Computed values

At the PBEsol level, Cd$_{2}$SrAs$_{2}$ in P$\bar{3}$m1, trigonal (under uniaxial strain of +1.6% in the [0001] direction, other dimensions fixed) (remark: without LO-TO splitting) shows a maximum zone-center phonon frequency (no LO-TO splitting) of 167 cm⁻¹.